Simulation summary

Within r2SCAN+rVV10, a (111) superlattice of perovskite CaTiO3 and CaHfO3 (1 and 1 cation planes in turn, stress-free, space group P21/c) (remark: not checked against measurements) is found to have an effective coordination number (ECN) of hafnium of 6, a largest hafnium shift from the ideal position of 0.00 Å, an avg. bond distance for Ti of 1.964 Å, a smallest nearest-neighbor distance around Ti of 1.961 Å, an effective coordination number (ECN) of titanium of 6 and a largest titanium shift from the ideal position of 0.00 Å.